Calculated properties

We ran DD-PBE0 on HSE06 geometries on a complex of Hf-site La and a Cu interstitial defect in monoclinic HfO2 (P2_1/c, no. 14) (charge +1, spin 1/2, about C1 symmetry, nucleus: Cu with 4 O at 1.91 to 1.92 Å and 2 Hf at 2.56 Å, part of the defect and with the most spin) (remark: transition-metal guests' couplings missed their lab check; the orbital term is left out, and may be large) and found that its axial ⁶³Cu hyperfine coupling b (A∥ = a + 2b) is -249 MHz.
We ran DFT-HSE06 on a complex of O-site N and a Cu interstitial defect in sapphire (Al2O3) (charge +3, spin 3/2, about C1 symmetry, nucleus: Cu with 5 O at 1.91 to 1.98 Å, 1 N at 1.93 Å and 1 Al at 2.28 Å, part of the defect, 1.93 Å from the atom with the most spin) (remark: transition-metal guests' couplings missed their lab check; the orbital term is left out, and may be large) and found that its axial ⁶³Cu hyperfine coupling b (A∥ = a + 2b) is -17.3 MHz.
We ran DD-PBE0 on HSE06 geometries on B-site Cu in c-BN (charge 0, spin 1, about C2v symmetry, nucleus: Cu with 4 N at 1.79 to 1.82 Å, part of the defect and with the most spin) (remark: transition-metal guests' couplings missed their lab check; the orbital term is left out, and may be large) and found that its axial ⁶³Cu hyperfine coupling b (A∥ = a + 2b) is 52.3 MHz.
We ran r2SCAN on HSE06 geometries on Cu on Ge's site in rutile GeO2 (P42/mnm) (charge +1, spin 2, about C2v symmetry, nucleus: Cu with 6 O at 1.90 to 1.98 Å, part of the defect and with the most spin) (remark: transition-metal guests' couplings missed their lab check; not a gapped ground state in this method; the orbital term is left out, and may be large) and found that its axial ⁶³Cu hyperfine coupling b (A∥ = a + 2b) is -9.19 MHz.